{"formula": "magnesia (MgO)", "case": "point defect Fe_Mg, charge -1, spin 3/2, about D2h symmetry, nucleus: Mg with 6 O at 2.01 to 2.11 Å, 4.23 Å from the atom with the most spin, mean of 2 alike", "xc": "HSE06 hybrid DFT", "remark": "the isotropic part lacks core polarization", "principal ²⁵Mg hyperfine value (smallest in size) [MHz]": -0.56, "principal ²⁵Mg hyperfine value (middle in size) [MHz]": -0.57, "principal ²⁵Mg hyperfine value (largest in size) [MHz]": -0.85}